1. Y3InN (Pm-3m), on the lattice of Sc3InN: GGA-PBEsol lowest optical phonon at the zone centre (negative if imaginary) 157.6 cm⁻¹
2. SrClBr (R-3m), +0.5% biaxial strain in the (11-20) plane: r2SCAN meta-GGA lowest optical phonon at the zone centre (negative if imaginary) 60.19 cm⁻¹, mean electronic relative permittivity 2.924, long-wavelength refractive index (mean over directions) 1.710
3. CoB (cobalt monoboride) (Pnma), -1.5% biaxial strain in the (010) plane: r2SCAN meta-GGA lowest optical phonon at the zone centre (negative if imaginary) 204.6 cm⁻¹
4. SrAg5 (F-43m), at 2 GPa: HSE06 hybrid DFT lowest optical phonon at the zone centre (negative if imaginary) 54.88 cm⁻¹